Simulation summary

Within r²SCAN, a Zn atom (bonded to 4 O; to 5 O without the defect; 2.53 Å from the defect) at an O vacancy holding one H (charge +1; as H on metal; the missing O was bonded to 1 In, 1 Ga and 1 Zn; nearest metals Ga at 2.0 Å, In at 2.3 Å, Zn at 2.5 Å, Ga at 2.8 Å and Ga at 3.2 Å) in amorphous InGaZnO4 (remark: such values missed their lab check; a learned potential made the glass) is found to have a C_Q (e²qQ/h) of ⁶⁷Zn of 46.0 MHz and a quadrupolar asymmetry of 0.16.